First-principles data

Formula & Symmetry & Case & Theory & Remark & Result \\
\hline
divanadium nitride & P-31m, No. 162 & Ge at an interstitial site & r2SCAN meta-GGA & - & Bader charge on Ge -1.15 e; μ(Ge) 0 Bohr magnetons; V$_{rel}$ 18.2 Å³; shortest Ge-V interatomic distance 2.26 Å \\
interstitial Ge in amorphous ZrO$_{2}$ & - & charge +1, mean over cells' lowest sites & r2SCAN meta-GGA & a learned potential made the glass; charge or spin leaves the guest in some cells & Bader charge on the Ge atom 1.03 e; net spin moment 1 Bohr magnetons \\
zirconium(III) nitride & Fm-3m, No. 225 & interstitial Ge diffusion & r2SCAN meta-GGA & - & q$_{Bader}$(Ge) at the transition state -0.24 e; m_Ge at the TS 0 Bohr magnetons; relaxation volume at the saddle point 27.5 Å³; minimum Ge-N distance at the transition state 1.86 Å; minimum Ge-Zr distance at the transition state 2.31 Å \\
tungsten mononitride & Pm-3m, No. 221 & interstitial Ge diffusion & r2SCAN meta-GGA & - & q$_{Bader}$(Ge) at the transition state 1.29 e; m_Ge at the TS 0 Bohr magnetons; relaxation volume at the saddle point 17.3 Å³; minimum Ge-N distance at the transition state 2.00 Å \\
bare Cu(111) surface & - & Ge atom (bonded to 2 Cl, and to 3 Cu of the surface) of intact adsorbed GeCl2, coverage 1.14 per nm² & r²SCAN on r²SCAN+rVV10 geometries & at best metastable, as a reacted form is lower & Bader charge on Ge in the ground state 0.73 e; Ge Bader charge (core-hole state, incl. hole charge) 0.57 e; Bader electrons gained by the adsorbate upon core-hole creation (overestimates the charge transfer) 1.04 \\